Simulation summary

According to revTPSS, Br2IPbTl in Cmc21, #36 has a me* of 0.43 m_e. According to HSE06, KYbSe2 (potassium ytterbium selenide) in P63/mmc, #194 has a me* of 0.50 m_e.